Compound & Symmetry & System & Functional & Result \\
\hline
InPd & P63/mmc & on the lattice of InCu & rev-vdW-DF2 & density of states within about 0.2 eV of the Fermi level 0.356 states/eV per atom; mean Fermi velocity 8.927 10⁵ m/s \\
Hg3 Se2 Te3 Zn2 & Imm2, orthorhombic & - & HSE12s & calculated smallest direct gap 0.420 eV \\
ZnAl2Se4 & I-42m & - & DFT-PBEsol & lowest optical phonon at the zone centre (negative if imaginary) 84.85 cm⁻¹ \\
Al1 Bi1 Cd1 Se1 & R3m, rhombohedral & - & TASK & mean electron mass 0.09 m_e \\